First-principles data

According to r2SCAN meta-GGA, orthorhombic NdGeBi (No. 63) has an E_form of -0.75 eV atom⁻¹.

At the DFT (PBEsol) level, rhombohedral Sr2PdSe (No. 166) shows an E_form of -1.14 eV atom⁻¹.

According to GAM, tetragonal TiAgZnGa (No. 99) has an E_form of -0.22 eV atom⁻¹.

According to MS0, tetragonal TiMo2Cr (No. 123) has an E_form of 0.03 eV atom⁻¹.

According to DFT (PBEsol), orthorhombic V2PdSi2 (No. 71) has an E_form of -0.48 eV atom⁻¹.

At the r2SCAN meta-GGA level, orthorhombic SrZnInAl2 (No. 44) shows an E_form of -0.33 eV atom⁻¹.

At the r2SCAN+D3(BJ)-ATM level, In2BAlAs4 (R3m) (remark: doubtful: it includes the strain energy of another functional's geometry) shows an E_form of -0.11 eV atom⁻¹.

At the DFT (PBEsol) level, orthorhombic Al5P3Se3 (No. 25) shows an E_form of -0.68 eV atom⁻¹.